Simulation summary

Calculations on the reaction SiH3Cl* → SiH2Cl* + H* on Co/Si-terminated CoSi(100) with RPBE//rev-vdW-DF2 (remark: not checked against measurements) yield a reaction energy at infinite separation of the adsorbed species of -0.08 eV.